wurtzite AlN with 16.7% Y on the cation sublattice ((0001) film, 0% biaxial strain, one Al₄₀Y₈N₄₈ SQS) was studied in DFT-LDA (remark: the same calculation in r2SCAN+rVV10 missed its lab check), where its thickness-extensional coupling factor squared, k_t² equals 11.9 %.
wurtzite AlN alloyed with Mg and Ge at 25% and 25% of the cation sites, respectively (no applied stress, one SQS realization with cell contents Al₂₄Mg₁₂Ge₁₂N₄₈) was studied in r²SCAN (remark: the same calculation in r2SCAN+rVV10 missed its lab check), where its thickness-extensional coupling factor squared, k_t² equals 5.1 %.
wurtzite GaN with 16.7% Dy on the cation sublattice (no applied stress, one SQS realization with cell contents Ga₄₀Dy₈N₄₈) was studied in GGA-PBEsol (remark: not checked against measurements), where its thickness-extensional coupling factor squared, k_t² equals 4.7 %.
Within HSE, wurtzite AlN doped with Ca on 18.8% of cation sites and charge-compensated by vacancies on 6.25% of the N sites (no applied stress, one SQS realization with cell contents Al₃₉Ca₉N₄₅) (remark: the same calculation in r2SCAN+rVV10 missed its lab check) is found to have a thickness-extensional coupling factor squared, k_t² of 5.3 %.
Within r²SCAN, wurtzite AlN with 4.17% B on the cation sublattice ((0001) film, +1% biaxial strain, one Al₄₆B₂N₄₈ SQS) (remark: the same calculation in r2SCAN+rVV10 missed its lab check) is found to have a thickness-extensional coupling factor squared, k_t² of 8.0 %.
wurtzite GaN alloyed with Zn and Ti at 16.7% and 16.7% of the cation sites, respectively ((0001) film, 0% biaxial strain, one Ga₃₂Zn₈Ti₈N₄₈ SQS) was studied in r²SCAN (remark: not checked against measurements), where its thickness-extensional coupling factor squared, k_t² equals 2.1 %.
Within HSE, wurtzite AlN with 33.3% Ga on the cation sublattice (no applied stress, one SQS realization with cell contents Al₃₂Ga₁₆N₄₈) (remark: the same calculation in r2SCAN+rVV10 missed its lab check) is found to have a thickness-extensional coupling factor squared, k_t² of 4.2 %.
Within DFT-LDA, wurtzite GaN alloyed with Zn and Zr at 4.17% and 4.17% of the cation sites, respectively (no applied stress, one SQS realization with cell contents Ga₄₄Zn₂Zr₂N₄₈) (remark: not checked against measurements) is found to have a thickness-extensional coupling factor squared, k_t² of 2.3 %.
wurtzite Al₀.₇₅Sc₀.₂₅N with 8.33% Si on the cation sublattice and 8.33% C on the anion sublattice (no applied stress, one SQS realization with cell contents Al₃₂Sc₁₂Si₄C₄N₄₄) was studied in DFT-LDA (remark: the same calculation in r2SCAN+rVV10 missed its lab check), where its thickness-extensional coupling factor squared, k_t² equals 21.0 %.
Within r2SCAN+rVV10, wurtzite GaN with Ca on 16.7% of the cation sites and Hf on 16.7% of the cation sites ((0001) film at +2% biaxial strain, one quasi-random Ga32Ca8Hf8N48 cell) (remark: not checked against measurements) is found to have a thickness-extensional coupling factor squared, k_t² of 13.0 %.
Within r²SCAN, wurtzite AlN with Mg on 4.17% of the cation sites and Zr on 4.17% of the cation sites (stress-free, one quasi-random Al44Mg2Zr2N48 cell) (remark: the same calculation in r2SCAN+rVV10 missed its lab check) is found to have a thickness-extensional coupling factor squared, k_t² of 8.4 %.
Within DFT-LDA, wurtzite AlN alloyed with Ca and V at 33.3% and 16.7% of the cation sites, respectively (no applied stress, one SQS realization with cell contents Al₂₄Ca₁₆V₈N₄₈) (remark: the same calculation in r2SCAN+rVV10 missed its lab check) is found to have a thickness-extensional coupling factor squared, k_t² of 3.5 %.
Within GGA-PBEsol, wurtzite ZnO with 16.7% Mg on the cation sublattice ((0001) film, -3% biaxial strain, one Zn₄₀Mg₈O₄₈ SQS) (remark: not checked against measurements) is found to have a thickness-extensional coupling factor squared, k_t² of 4.0 %.
wurtzite ZnO with 25% Ca on the cation sublattice ((0001) film, 0% biaxial strain, one Zn₃₆Ca₁₂O₄₈ SQS) was studied in r²SCAN (remark: not checked against measurements), where its thickness-extensional coupling factor squared, k_t² equals 19.7 %.
wurtzite AlN with In on 16.7% of the cation sites, with the dopants filling whole columns along c (stress-free, Al40In8N48 cell) was studied in r2SCAN+rVV10 (remark: this method missed its lab check), where its thickness-extensional coupling factor squared, k_t² equals 6.2 %.
wurtzite AlN with 2.08% Ca on the cation sublattice and 2.08% O on the anion sublattice (no applied stress, one SQS realization with cell contents Al₄₇CaN₄₇O) was studied in DFT-LDA (remark: the same calculation in r2SCAN+rVV10 missed its lab check), where its thickness-extensional coupling factor squared, k_t² equals 8.6 %.